| crystal | space group | functional | compression modulus [GPa] |
|---|---|---|---|
| Ga2CaP2 | No. 194 | r²SCAN | 72 |
| MnCoNi2Si2 | P-3m1 | r²SCAN | 184 |
| Pd3Mn2Ti5 | No. 166 | r²SCAN | 105 |
| Na3AgSn2(OH)2F10 | P1 | r²SCAN | 39 |
| Bi2Na | No. 12 | r2SCAN+rVV10 | 23 |
| Be4Te3Se | No. 115 | r²SCAN | 63 |
| Mn5V7C4 | No. 123 | GGA-PBEsol | 267 |
| Mn2Ba3O8 | No. 166 | r2SCAN+U | 79 |
| PdO2 | P-3m1 | r2SCAN+rVV10 | 85 |
| Ba2NbMoO6 | Fm-3m | r²SCAN | 172 |
| MnBiTeO6 | No. 14 | r2SCAN+U | 113 |
| BiIn2As | No. 122 | r2SCAN+rVV10 | 48 |
| V6CrMg6LiO14 | No. 148 | r2SCAN+U | 169 |
| SnRuMn6 | No. 83 | r²SCAN | 92 |
| Cr2PtPdFeTe4 | No. 156 | r²SCAN | 30 |
| MnCs3I5 | No. 140 | r2SCAN+U+rVV10 | 12 |
| FeGaAlRhO6 | P3m1 | r2SCAN+U | 219 |
| V4PdO9 | No. 85 | r2SCAN+U | 68 |
| ScTa3Fe7Ni | P3m1 | r²SCAN | 172 |
| AlFe2Li | No. 139 | r²SCAN | 103 |
| Cu3PdO4 | Cmmm | r2SCAN+U | 169 |
| CeCs2O3 | No. 36 | r2SCAN+rVV10 | 40 |
| AgYTeS | No. 156 | r2SCAN+rVV10 | 61 |
| As9F | R3 | r2SCAN+rVV10 | 13 |